First-principles data

According to PET-OMat-S (machine-learned potential), GaInNiFe₄ (space group Cm, monoclinic) has an energy of mixing from Fe4NiGa2 and Fe4NiIn2 in the R-3m structure of 16.38 meV/atom.